With hybrid DFT (HSE06), we obtain for a nearest-neighbor Zr_La–V_O pair in hexagonal La2O3 (charge -2, spin 3/2, on the O site with 4 La at a mean 2.39 Å, about C3v symmetry, nucleus: Zr with 3 O at 2.06 Å, part of the defect, 3.42 Å from the atom with the most spin) an integrated spin magnetization in the atom's Voronoi volume of 0.328 electrons, a s-orbital spin population in the atom's PAW sphere of -0.005 electrons, a p contribution to the site's PAW-sphere spin magnetisation of 0.005 electrons, an atomic d spin population ρ_d (PAW sphere) of 0.148 electrons and an atomic f spin population ρ_f (PAW sphere) of 0.001 electrons.